Computed values

We ran PBE+rVV10L on Al₄Ni₃ (No. 12) (+1% uniaxial deformation along [010]) and found that its theoretical bandgap energy is 0.00 eV.

We ran WC on Y2Ga3N5 (Immm) and found that its theoretical bandgap energy is 0.25 eV.

When Cu₃K₃As₂ (No. 166) (biaxially strained by -1.5% in the (0001) plane) is calculated with PBE, the theoretical bandgap energy is 1.26 eV.

We ran HSE06 on a 2D form of WSeTe and found that its theoretical bandgap energy is 1.98 eV.